Simulation summary

| crystal | space group | theory | remark | result |
|---|---|---|---|---|
| trigonal BaMnO₆Rh | P312 | r2SCAN | - | mean atomic spin moment of manganese including its induced spin density 2.51 μB; mean atomic spin moment of rhodium including its induced spin density 2.51 μB |
| orthorhombic MnSe₃SrZn | Cmcm | r2SCAN | - | mean atomic spin moment of manganese including its induced spin density 5 μB |
| orthorhombic F₂MoO | Immm | r2SCAN | - | mean atomic spin moment of molybdenum including its induced spin density 1.99 μB |
| cubic CrFeRuSi | F4̄3m | r2SCAN | - | mean atomic spin moment of iron including its induced spin density 0.34 μB |
| cubic Co₈RhS₈ | Fm3̄m | r2SCAN | The state that began with all its spins parallel has lost its moments, and lies 2.2 meV per spin above this order in r2SCAN, which is far less than parallel spins do in the model. So its spins don't follow the model, and none of these values can be relied on | mean atomic spin moment of cobalt including its induced spin density 0.37 μB |
| hexagonal Fe₂In₃Zr₃ | P6̄2m | r2SCAN | - | mean atomic spin moment of iron including its induced spin density 1.23 μB |
| HfVCu2Ge4 | P4mm | r2SCAN | - | mean atomic spin moment of vanadium including its induced spin density 0.07 μB |
| Zr3MnAl3Ge2 | P-62m | r2SCAN | - | mean atomic spin moment of manganese including its induced spin density 0.99 μB |
| tetragonal NiPd₄Ti₅ | P4/mmm | r2SCAN | - | mean atomic spin moment of nickel including its induced spin density 0.37 μB |
| hexagonal Al₃Co₂PtZr₃ | P6̄2m | r2SCAN | - | mean atomic spin moment of cobalt including its induced spin density 0.61 μB |
| AgTi2S4 | C2/m | r2SCAN | - | mean atomic spin moment of titanium including its induced spin density 0.26 μB |